As measured, unstrained Sr2Fe2O5 (Pnma) has an ordered moment of 4.5 μB (for Fe, 77 K). strontium iron oxide (Sr₂Fe₂O₅) (Pbcm) (ε_[010] = -0.8%, uniaxial) was studied in DFT (r2SCAN), where its density of states within about 0.4 eV of the Fermi energy equals 0.175 states/eV per atom, its spin polarization P close to the Fermi level equals -62.47 %, its highest spin moment of any atom equals 3.806 μB, its strain energy Es equals 0.283 meV per atom and its σ_uniaxial (tensile > 0) equals -0.919 GPa.
NiGa₄ intermetallic (P3₁21) was studied in hybrid DFT (HSE06), where its density of states within about 0.4 eV of the Fermi energy equals 0.286 states/eV per atom.
Within HSEsol, Ti₂Nb₂Cr₆CoNi (P2/m) is found to have a density of states within about 0.4 eV of the Fermi energy of 0.803 states/eV per atom.
Hf4ZrSe8Te2 (P3m1) was studied in hybrid DFT (HSE06), where its density of states within about 0.4 eV of the Fermi energy equals 0.115 states/eV per atom.
platinum molybdenum oxide (PtMoO₄) (P2/c) (lattice parameters set to NiMoO₄ values) was studied in DFT-PBEsol, where its density of states within about 0.4 eV of the Fermi energy equals 0.267 states/eV per atom.
uranium ruthenium boride (URuB₄) (Cmmm) (ε_[001] = +3%, uniaxial) was studied in HSEsol, where its density of states within about 0.4 eV of the Fermi energy equals 0.342 states/eV per atom.
Within DFT (r2SCAN), FeMn3Ni3 (P1) (on the lattice of FeMn3Pd3) is found to have a density of states within about 0.4 eV of the Fermi energy of 0.910 states/eV per atom and a highest spin moment of any atom of 3.899 μB.
strontium ruthenium iron oxide (SrRuFeO₆) (P3̄1m) was studied in hybrid DFT (HSE06) (remark: not the ground state), where its density of states within about 0.4 eV of the Fermi energy equals 0.317 states/eV per atom, its spin polarization P close to the Fermi level equals 32.96 % and its highest spin moment of any atom equals 2.924 μB.
Within DFT (LDA), CaPtSn intermetallic (P2₁3) (lattice parameters set to SrPtSn values) is found to have a density of states within about 0.4 eV of the Fermi energy of 0.495 states/eV per atom.
Fe8Co4GaGe3 (P-43m) was studied in HISS, where its density of states within about 0.4 eV of the Fermi energy equals 0.301 states/eV per atom, its spin polarization P close to the Fermi level equals -34.21 % and its highest spin moment of any atom equals 3.236 μB.
Co2N (Pnnm) was studied in DFT-PBEsol, where its density of states within about 0.4 eV of the Fermi energy equals 0.866 states/eV per atom, its VRH shear modulus G equals 99.18 GPa, its polycrystalline Young's modulus (Hill) equals 266.0 GPa, its Poisson's ratio νH in the Hill approximation equals 0.341, its speed of sound (longitudinal, polycrystalline) equals 7.046 km s⁻¹ and its transverse sound velocity vt of the polycrystalline aggregate equals 3.460 km s⁻¹.
Ge3Sn8C (P3m1) (+3% biaxial strain in the (0001) plane) was studied in hybrid DFT (HSE06), where its density of states within about 0.4 eV of the Fermi energy equals 0.105 states/eV per atom.
Within HSE06+D3(BJ), ordered Ta₀.₅Nb₀.₅S₀.₅Se₁.₅ (P3̄m1) (external pressure of 8 GPa) is found to have a density of states within about 0.4 eV of the Fermi energy of 0.565 states/eV per atom, a VRH shear modulus G of 28.79 GPa, a polycrystalline Young's modulus (Hill) of 79.50 GPa, a C11 of 230.3 GPa, a C12 of 85.04 GPa and a C13 of 46.92 GPa.
Within DFT-PBEsol, Zr₂Cd₃Ga intermetallic (Fmmm) is found to have a density of states within about 0.4 eV of the Fermi energy of 0.603 states/eV per atom.
zirconium tantalum selenide (Zr₃TaSe₈) (P3̄m1) was studied in MS-B86bl, where its density of states within about 0.4 eV of the Fermi energy equals 0.259 states/eV per atom.
USbBi (P4/nmm) (+3.6% biaxial strain parallel to (001)) was studied in SCAN+rVV10, where its density of states within about 0.4 eV of the Fermi energy equals 2.324 states/eV per atom and its highest spin moment of any atom equals 2.492 μB.
titanium chromium aluminum carbide (TiCr₂AlC₂) (P6₃/mmc) was studied in r2SCAN+rVV10, where its density of states within about 0.4 eV of the Fermi energy equals 0.476 states/eV per atom, its spin polarization P close to the Fermi level equals 38.84 % and its highest spin moment of any atom equals 1.759 μB.
CoPt₂ intermetallic (Immm) (magnetic ordering: 90° spiral) was studied in DFT-PBEsol, where its density of states within about 0.4 eV of the Fermi energy equals 1.475 states/eV per atom and its highest spin moment of any atom equals 1.773 μB.
manganese iron silicide (MnFe₂Si) (P4/mmm) (↑↑↓) was studied in TASK, where its density of states within about 0.4 eV of the Fermi energy equals 0.560 states/eV per atom, its spin polarization P close to the Fermi level equals 12.45 % and its highest spin moment of any atom equals 3.379 μB.
When Mn2N (orthorhombic, Pbcn) is measured, the ordered moment is 1.6 μB (for Mn, 120 K). Within DFT-PBEsol, manganese nitride (Mn₂N) (Pbcn) (ferromagnetic (100) sheets with alternating magnetization) is found to have a density of states within about 0.4 eV of the Fermi energy of 1.305 states/eV per atom and a highest spin moment of any atom of 0.000 μB.
Y₆CP₂S₃ (C2/m) was studied in vdW-DF-C09, where its density of states within about 0.4 eV of the Fermi energy equals 0.258 states/eV per atom.
Within LAK, titanium molybdenum germanide (TiMoGe) (Pnma) is found to have a density of states within about 0.4 eV of the Fermi energy of 0.468 states/eV per atom.
Ni₈AuInSn₂ intermetallic (P3m1) (external pressure of 16 GPa) was studied in DFT (LDA), where its density of states within about 0.4 eV of the Fermi energy equals 0.745 states/eV per atom.
Within DFT (LDA), Co₄Ga intermetallic (I4/m) (ferromagnetic (001) sheets with alternating magnetization) is found to have a density of states within about 0.4 eV of the Fermi energy of 1.710 states/eV per atom and a highest spin moment of any atom of 0.000 μB.
Within r2SCAN+rVV10, Co5O8 (F-43m) is found to have a density of states within about 0.4 eV of the Fermi energy of 0.737 states/eV per atom, a spin polarization P close to the Fermi level of -60.78 % and a highest spin moment of any atom of 2.713 μB.
ordered Ti₂MnRh₂AuAl₁.₅Ga₀.₅ (Fmm2) was studied in hybrid DFT (HSE06), where its density of states within about 0.4 eV of the Fermi energy equals 0.262 states/eV per atom.
H₂VO₃ (C2/c) (without spin polarization) was studied in r2SCAN+D3(BJ), where its density of states within about 0.4 eV of the Fermi energy equals 0.314 states/eV per atom and its ΔE with respect to the FM-initialized state equals 438.6 meV per V atom.
Within DFT (r2SCAN), Hf₆SiGe₅ (C2) is found to have a density of states within about 0.4 eV of the Fermi energy of 0.319 states/eV per atom.
Within optB88-vdW, NiCu₄ intermetallic (P4₂/m) is found to have a density of states within about 0.4 eV of the Fermi energy of 0.497 states/eV per atom.
MgZr3C2 (P63/mmc) was studied in DFT (LDA), where its density of states within about 0.4 eV of the Fermi energy equals 0.573 states/eV per atom.
Ta5W3N6 (C2/m) was studied in AM05, where its density of states within about 0.4 eV of the Fermi energy equals 0.393 states/eV per atom.
Within HSE06+D3(BJ), As₁₀Te₃ (R3̄m) is found to have a density of states within about 0.4 eV of the Fermi energy of 0.121 states/eV per atom.